First-principles data

Cd3Hg2Se5 [I-4m2]
functional: PBEsol
enthalpy of formation: -0.41 eV atom⁻¹

magnesium cadmium oxide (MgCd2O3) [No. 8]
functional: MACE-MPA-0 (machine-learned potential)
enthalpy of formation: -1.67 eV atom⁻¹

magnesium tungsten oxide (MgWO4) [No. 141]
functional: PBEsol
enthalpy of formation: -2.36 eV atom⁻¹
measured: MgWO4 (P2/c): formation enthalpy -345.2 kcal/mol (298 K)

calcium chromium molybdenum oxide (Ca2CrMoO8) [No. 119]
functional: r²SCAN
remark: doubtful
enthalpy of formation: -2.61 eV atom⁻¹

GeSb2Se2Te2 [No. 160], ultrathin sheet, 1-layer-thick film
functional: r2SCAN+rVV10
remark: doubtful: it includes the strain energy of another functional's geometry
enthalpy of formation: -0.09 eV atom⁻¹

calcium oxide (CaO)
functional: PBE
remark: doubtful: it includes the strain energy of another functional's geometry
enthalpy of formation: -2.94 eV atom⁻¹
measured: formation enthalpy -634.9 kJ/mol (cubic, 298 K)

HfN [P63/mmc]
functional: vdW-DF2
remark: doubtful: it includes the strain energy of another functional's geometry
enthalpy of formation: -1.79 eV atom⁻¹
measured: HfN (B1, Fm-3m): formation enthalpy -88.2 kcal/mol (298 K)

GaSbSe2Te [No. 160]
functional: PBE+D3(BJ)
enthalpy of formation: -0.25 eV atom⁻¹

indium lead telluride (InPbTe2) [No. 123]
functional: PBE
remark: doubtful: it includes the strain energy of another functional's geometry
enthalpy of formation: -0.31 eV atom⁻¹

Bi3SbS4Br4 [No. 6]
functional: PBE+D3(BJ)
enthalpy of formation: -0.72 eV atom⁻¹

NbV2C3 [Immm]
functional: PBEsol
enthalpy of formation: -0.51 eV atom⁻¹

SnGe2Te3 [No. 8]
functional: PBE
remark: doubtful: it includes the strain energy of another functional's geometry
enthalpy of formation: -0.13 eV atom⁻¹